| Formula | Space group | System | Method | Remark | Result |
|---|---|---|---|---|---|
| β-Si3N4 | No. 176 | Pd_Si center, charge -2, spin 1, about Cs symmetry, nucleus: N with 2 Si at 1.62 to 1.64 Å and 1 Pd at 2.03 Å, 2.03 Å from the atom with the most spin, mean of 2 alike | DD-PBE0 on HSE06 geometries | - | isotropic ¹⁴N hyperfine coupling a 4.46 MHz; axial ¹⁴N hyperfine coupling b (A∥ = a + 2b) 1.60 MHz; quadrupole coupling eQVzz/h of ¹⁴N -1.35 MHz; net spin on the atom (in its Voronoi cell) 0.098 electrons |
| wurtzite AlN | - | Ca_Al–O_N pair, charge +1, spin 1/2, about C1 symmetry, nucleus: N with 4 Al at 1.86 to 1.90 Å, 2.8 Å from the atom with the most spin | hybrid DFT (HSE06) | - | isotropic ¹⁴N hyperfine coupling a 3.99 MHz; axial ¹⁴N hyperfine coupling b (A∥ = a + 2b) 3.50 MHz; quadrupole coupling eQVzz/h of ¹⁴N 0.17 MHz; field-gradient asymmetry η 0.80; net spin on the atom (in its Voronoi cell) 0.061 electrons; net s spin on the atom (in its PAW sphere) 0.002 electrons |
| wurtzite GaN | No. 186 | Li_Ga–Sc_Ga pair, charge 0, spin 1, about Cs symmetry, nucleus: N with 2 Ga at 1.89 Å, 1 Li at 1.94 Å and 1 Sc at 2.02 Å, 3.29 Å from the atom with the most spin | DD-PBE0 on HSE06 geometries | - | isotropic ¹⁴N hyperfine coupling a 3.78 MHz; axial ¹⁴N hyperfine coupling b (A∥ = a + 2b) 2.60 MHz; quadrupole coupling eQVzz/h of ¹⁴N 1.60 MHz; net spin on the atom (in its Voronoi cell) 0.121 electrons |
| c-BN | - | C_N–Mg_B pair, charge +1, spin 1/2, about C1 symmetry, nucleus: N with 3 B at 1.52 to 1.53 Å and 1 Mg at 1.93 Å, with the most spin | PBEsol on HSE06 geometries | probably depends on the cell's size | isotropic ¹⁴N hyperfine coupling a 5.94 MHz; axial ¹⁴N hyperfine coupling b (A∥ = a + 2b) 12.7 MHz; quadrupole coupling eQVzz/h of ¹⁴N -0.79 MHz; net spin on the atom (in its Voronoi cell) 0.228 electrons |